DFT results

We ran HSE06 (relaxed in HSE06) + transition-state theory with r2SCAN prefactors on low-density amorphous InGaZnO4 (mass density 5.24 g/cm³) containing an H_i defect (168-atom supercell, sample 6) (remark: a learned potential made the glass; the activation energy is too high, to judge by measurements) and found that its log10 of the defect's diffusivity in cm²/s (at 100 °C, Fermi level at the conduction band minimum, with trapping at charge -1) is -20.9, its log10 of the defect's diffusivity in cm²/s (at 200 °C, Fermi level at the conduction band minimum, with trapping at charge -1) is -16.8, its log10 of the defect's diffusivity in cm²/s (at 300 °C, Fermi level at the conduction band minimum, with trapping at charge -1) is -14.1 and its log10 of the defect's diffusivity in cm²/s (at 400 °C, Fermi level at the conduction band minimum, with trapping at charge -1) is -12.2. When the reaction of H3O⁺(aq) with the ZrO2 model cluster Zr(OH)3-OZr(OH)3 that hydrolyzes the Zr–O bond (3 additional explicit water molecules, 1 M etchant, hydrolysis) is calculated with ωB97M-V/C-PCM//B3LYP-D4 (remark: this method missed its lab check; includes the metal's uptake of water; the metal may hold too few waters; forms with a further bridge, which can be much lower, were left out), the Gibbs energy of the reactant complex relative to the separated reactants (25 °C) is -120.8 kJ/mol, the Gibbs energy of the transition state relative to the separated reactants (Zr-O breaks, 25 °C) is -29.4 kJ/mol and the Gibbs energy of the product complex relative to the separated reactants (25 °C) is -109.7 kJ/mol. When the band of the O-H stretch of OH bonded to Ge (4 modes per cell) on Ge(100)-2×1 saturated with one OH and one H per dimer (OH groups aligned on one side of the row) (cell area 1.3 nm²) is calculated with PBEsol, the mean length of the stretching bonds is 0.976 Å. We ran G0W0 from r2SCAN + r2SCAN relaxation energies on a Ti_Nb center in trigonal LN (remark: less sure for a partly filled d or f shell; the host's gap is unsure; not converged with the cell's size; not checked against measurements) and found that its transition level above valence band (+3/+2) is 1.24 eV. We ran RPBE on rescaled rev-vdW-DF2 geometries on Al-terminated Al3Ti(110) with one Ti atom replaced by Al at a depth of 1.3 Å (remark: the same calculation in rev-vdW-DF2 missed its lab check on pure metals) and found that its substitution energy (Al taken from solid Al, Ti returned to solid Ti) is 1.66 eV and its segregation energy (from the like site 4.0 Å deep, negative if this site is favored) is 0.03 eV. When a gain peak (mostly the O-H stretch of hydrogen-bonded OH bonded to two Al and Mo; the lower in wavenumber of 2 such) in the infrared difference spectrum (after less before, reacting groups only, field normal to the surface, 20 cm-1 line width) of the step O-H* + MoOCl4 → O-MoOCl3* + HCl on hydroxylated α-Al2O3(0001), with 15.3 bridging OH per nm² (1.4 nm² cell) is calculated with r2SCAN+rVV10 (remark: not checked against measurements; the product may have lower forms), the infrared intensity gained (per cell, as that of one line of the same height) is 2.8 km/mol. We ran r2SCAN+rVV10 on the reaction Si-O + H2O → Si-OH + H-O of one molecule with one Si-O bond in La2Si2O7 with an amorphous structure (at one 1.59 Å bond picked for a low transition state, with the attacked Si bonded to 4 O, and the leaving O to 1 Si and 2 La at angles of 105° and 141° to the bond, at the transition state) (remark: a learned potential made the glass; other bonds change too; the attacked bond doesn't fully break; a higher saddle may lie on the way) and found that its distance from the attacked Si to the leaving O is 1.66 Å, its distance from the attacked Si to the molecule's O is 2.51 Å, its distance from the molecule's O to the transferred H is 1.96 Å and its distance from the leaving O to the transferred H is 1.00 Å. We ran r²SCAN on O at the coincidence interface of Ru(0001) with bcc Ta(110) (most stable site, one solute atom per 0.76 nm², matched at 6:5 surface cells, rotated by 19.5°, Ta strained by 0.2% and -1.8%) (remark: an idealized interface, with no sites tried inside the Ta) and found that its shortest O-Ta distance from the solute is 2.02 Å, its Bader charge of the O solute is -1.39 e and its Voronoi volume of the O solute is 11.0 Å³.